DFT results

r2SCAN+SOC run on ordered Zr0.5Ti0.5N (I41/amd) finished: density of states within about 0.4 eV of the Fermi level = 0.424 states/eV per atom